1. In0.25Ga0.75As0.25P0.75/In0.0625Al0.25Ga0.6875As heterostructure on GaAs(001): HSE06+SOC conduction band offset of the second layer with respect to the first layer -0.042 eV, valence band offset of the first layer with respect to the second layer -0.168 eV, calculated band gap E_g of the first layer 1.757 eV, calculated band gap E_g of the second layer 1.548 eV
2. ZnS1−xSex (x = 0.9375)/ZnS1−xTex (x = 0.375) heterostructure on ZnS0.625Te0.375(001): HSE06+SOC conduction band offset of the second layer with respect to the first layer 0.134 eV, valence band offset of the first layer with respect to the second layer -0.456 eV, calculated band gap E_g of the first layer 2.353 eV, calculated band gap E_g of the second layer 2.031 eV
3. AlxGa1−xSb (x = 0.375)/AlxGa1−xSb (x = 0.125) heterostructure on GaSb(001): HSE06+SOC conduction band offset of the second layer with respect to the first layer -0.235 eV, valence band offset of the first layer with respect to the second layer -0.106 eV, calculated band gap E_g of the first layer 1.058 eV, calculated band gap E_g of the second layer 0.716 eV
4. Zn0.6875Mg0.3125S0.25Se0.75/InxGa1−xP (x = 0.375) heterostructure on Ge(110): HSE06+SOC (remark: this method failed a lab check: barrier for electrons) conduction band offset of the second layer with respect to the first layer 0.035 eV
5. β-Al0.5Ga1.5O3/β-Al1.25In0.5Ga0.25O3 on β-Al0.25Ga1.75O3(001): a dielectric-dependent hybrid+SOC conduction band offset of the second layer with respect to the first layer 0.066 eV, calculated band gap E_g of the first layer 5.478 eV, calculated band gap E_g of the second layer 5.601 eV
6. Al0.6875Ga0.3125As0.4375Sb0.5625/InP heterostructure on InP(001): HSE06+SOC conduction band offset of the second layer with respect to the first layer -0.746 eV, valence band offset of the first layer with respect to the second layer 0.648 eV, calculated band gap E_g of the first layer 1.483 eV, calculated band gap E_g of the second layer 1.384 eV
7. AlxGa1−xAs (x = 0.9375)/GaAs1−xPx (x = 0.3125) heterostructure on GaAs(001): HSE06+SOC conduction band offset of the second layer with respect to the first layer 0.045 eV, valence band offset of the first layer with respect to the second layer -0.463 eV, calculated band gap E_g of the first layer 1.968 eV, calculated band gap E_g of the second layer 1.550 eV
8. GaAs/In0.0625Al0.5625Ga0.375As0.3125P0.6875 heterostructure on GaAs(001): HSE06+SOC conduction band offset of the second layer with respect to the first layer 0.020 eV, valence band offset of the first layer with respect to the second layer 0.553 eV, calculated band gap E_g of the first layer 1.304 eV, calculated band gap E_g of the second layer 1.878 eV
9. GaAs/Al0.6875Ga0.3125P on GaAs(001): HSE06+SOC conduction band offset of the second layer with respect to the first layer -0.176 eV, valence band offset of the first layer with respect to the second layer 0.710 eV, calculated band gap E_g of the first layer 1.304 eV, calculated band gap E_g of the second layer 1.838 eV
10. LaGaO3/KTa0.25Nb0.75O3 on KTa0.25Nb0.75O3(001): a dielectric-dependent hybrid+SOC (remark: this method failed a lab check: barrier for electrons) conduction band offset of the second layer with respect to the first layer -2.316 eV
11. InxGa1−xAs (x = 0.5625)/InxAl1−xAs (x = 0.6875) heterostructure on InP(001): HSE06+SOC conduction band offset of the second layer with respect to the first layer 0.287 eV, valence band offset of the first layer with respect to the second layer 0.115 eV, calculated band gap E_g of the first layer 0.601 eV, calculated band gap E_g of the second layer 1.003 eV
12. InAs/AlAs1−xSbx (x = 0.875) heterostructure on InAs(001): HSE06+SOC conduction band offset of the second layer with respect to the first layer 1.354 eV, valence band offset of the first layer with respect to the second layer -0.157 eV, calculated band gap E_g of the first layer 0.300 eV, calculated band gap E_g of the second layer 1.497 eV